Calculated properties

compound & symmetry & case & method & remark & result \\
\hline
C₂ClFLa₂N₄ & Pm & - & r2SCAN & - & static dielectric constant 13.6 \\
GaAlN2 & R3m & at 6 GPa & GW (G₀W₀@r2SCAN) & - & calculated smallest direct gap 4.617 eV \\
ordered Ga₀.₂₅Al₀.₇₅Bi & P4̄m2 & lattice parameters set to GaAl₃Sb₄ values & r2SCAN & - & calculated smallest direct gap 0.248 eV \\
Al₂BaCd₂ & I4/mmm & - & HSE06 & without LO-TO splitting & highest zone-center phonon frequency 197 cm⁻¹ \\
CrRbS₂ & R3m & - & PBEsol & - & elastic constant C33 116.5 GPa; elastic constant C44 32.20 GPa; largest spin moment on one atom 2.846 μB; Poisson's ratio (Hill average) 0.256; longitudinal speed of sound in a polycrystal 5.146 km/s; transverse speed of sound in a polycrystal 2.947 km/s \\
CN₂O₂Y₂ & P6₃/mmc & +1.5% uniaxial deformation along [0001] & PET-OMat-S (machine-learned potential) & - & volume 14.2 Å³ per atom \\
Ir₂Pb₃Sn & Pn3̄m & +3% [001]/[110] shear strain & HSE06 & - & energy relative to the unstrained cell 0.132 meV/atom; shear stress 0.524 GPa \\
AlPPt₅ & P4/mmm & - & LDA & doubtful: it includes the strain energy of another functional's geometry & formation energy -0.63 eV per atom \\